DFT results

| Compound | Symmetry | System | Theory | Remark | Energy of substitution [eV] |
|---|---|---|---|---|---|
| L12 MnPt3 | - | Pd dopant on a Mn site, 1-in-8 replacement | DFT (LDA) | doubtful: it includes the strain energy of another functional's geometry | 1.08 |
| MgAl2O4 | Cmcm | Cd substituting for Mg, 1 in 6 | hybrid DFT (HSE06) | doubtful | 4.26 |
| SrScPt2In | I-4m2 | W dopant on a Sc site, 1-in-5 replacement | DFT (r2SCAN) | - | 3.36 |
| BiTaO4 | P-1 | Lu substituting for Bi (site 2 of 2), 1 in 4 | DFT (r2SCAN) | - | -6.28 |
| Sr2Ca6Ir | Fm-3m | Pd dopant on an Ir site, 1-in-4 replacement | r2SCAN+SOC | doubtful: it includes the strain energy of another functional's geometry | -0.34 |
| Ag2ZnSnSTe3 | Cm | Bi dopant on a Te site (site 2 of 2), 1-in-12 replacement | hybrid DFT (HSE06) | doubtful: it includes the strain energy of another functional's geometry | 1.45 |
| chalcopyrite cadmium germanium phosphide | I-42d | Pb dopant on a Ge site, 1-in-8 replacement | MACE-MPA-0+D3(BJ) (machine-learned potential) | - | 1.25 |
| IrNiSe4 | C2/m | Te substituting for Se (next to 2 Ir and 1 Ni), 1 in 24 | r2SCAN+D3(BJ) | - | 0.25 |
| calcium tellurate | Pbcn | N dopant on an O site (next to 2 Te), 1-in-32 replacement | DFT-PBEsol | - | 4.57 |
| AgCu2PS4 | Pmn21 | Se dopant on a S site (site 1 of 3), 1-in-16 replacement | DFT-PBEsol | - | 0.42 |
| SrScSb | P4/nmm | Mg substituting for Sc, 1 in 8 | DFT (r2SCAN) | - | 0.76 |
| In2Al3As2Sb3 | Cm | Sn dopant on an As site (next to 1 Al and 3 In), 1-in-6 replacement | GAM | doubtful: it includes the strain energy of another functional's geometry | 1.45 |
| zinc aluminate spinel | Fd-3m | Be dopant on an Al site, 1-in-8 replacement | DFT-PBEsol | - | 4.47 |
| Mg14CuBi | P-6m2 | Mn dopant on a Mg site (next to 12 Mg), 1-in-28 replacement | DFT-PBEsol | - | 0.90 |
| Ca2MgRh4As3 | P-4m2 | Bi dopant on an As site (4-fold site), 1-in-12 replacement | hybrid DFT (HSE06) | - | -0.05 |
| yttrium orthovanadate | I41/amd | Dy dopant on an Y site, 1-in-6 replacement | DFT (r2SCAN) | doubtful: it includes the strain energy of another functional's geometry | 0.42 |
| Ta2AlC MAX phase | P63/mmc | Cu substituting for Al, 1 in 8 | DFT (LDA) | doubtful: it includes the strain energy of another functional's geometry | 1.26 |
| α-titanium | - | Ni on a lattice site, 1-in-36 replacement | r2SCAN+rVV10 | - | 0.12 |
| Pt3AuSb8 | R-3 | Si dopant on a Sb site (next to 1 Au, 2 Pt and 1 Sb), 1-in-16 replacement | MACE-MPA-0 (machine-learned potential) | - | 0.47 |
| ordered AlAs0.75Sb0.25 | I-42m | P dopant on an As site (site 1 of 2), 1-in-15 replacement | DFT (r2SCAN) | - | -0.12 |
| Zr3Ir2NiZnAl2 | Cm | Hf dopant on a Zr site (site 1 of 2), 1-in-9 replacement | DFT-PBEsol | - | 0.02 |
| GaB2P3 | P3m1 | Zn substituting for Ga (site 1 of 2), 1 in 8 | hybrid DFT (HSE06) | doubtful: it includes the strain energy of another functional's geometry | 0.09 |
| SrLa5Au6 | C2/m | Ga substituting for Au (next to 6 Au, 6 La and 2 Sr), 1 in 18 | r2SCAN+rVV10 | doubtful | 0.40 |
| SrMg2H6 | P-31m | Ca dopant on a Mg site, 1-in-6 replacement | DFT (r2SCAN) | - | -0.29 |